DFT results

BaSrBiAt in R3m
functional: PET-MAD-S 1.6 (machine-learned potential)
lowest optical-branch frequency at the BZ center (negative for an imaginary mode): 36.26 cm⁻¹

Hf4RuRh3 in I4/mmm
functional: PET-MAD-S 1.6 (machine-learned potential)
lowest optical-branch frequency at the BZ center (negative for an imaginary mode): 55.22 cm⁻¹

lanthanum scandium oxide (LaScO3) in P21/m
functional: SevenNet-l3i5+D3(BJ) (machine-learned potential)
lowest optical-branch frequency at the BZ center (negative for an imaginary mode): 98.85 cm⁻¹

FePd8 in I4/mmm
functional: MEAM (force field)
lowest optical-branch frequency at the BZ center (negative for an imaginary mode): 106.0 cm⁻¹